When Cr3NiRh6 (P21/m, monoclinic) is calculated with r2SCAN, the number of electrons in occupied 3d states per Cr atom is 4.9, the centroid of the occupied Cr 3d PDOS (EF = 0) is -2.20 eV, the number of electrons in occupied 3d states per Ni atom is 8.8, the centroid of the occupied Ni 3d PDOS (EF = 0) is -1.83 eV, the number of electrons in occupied 4d states per Rh atom is 8.2 and the centroid of the occupied Rh 4d PDOS (EF = 0) is -3.14 eV.